- the reaction ZrI4* + SiCl3* → ZrI3* + SiCl3I* on Si-terminated ZrSi2(021) (axes c < a < b): optB88-vdW//rev-vdW-DF2 (remark: this method puts whole depositions too far uphill) reaction energy with each species adsorbed separately 0.94 eV
- Mo (110), bare, H2O adsorbed on a full inhibitor layer of acetylacetone (enol) (bound by Hacac → C5H7O2* + ½ H2; 3.3 per nm²), in-plane cell area 1.54 nm², pressure of the gas 10 Pa: transition-state theory on r²SCAN+rVV10 (remark: this method missed its lab check on layers' densities and losses; includes a rearrangement of the surface; the reference surface relaxed to a lower form) log10 of the fractional coverage of physisorbed or chemisorbed intact molecules in equilibrium with the gas at 250 °C, not counting reactions -10.2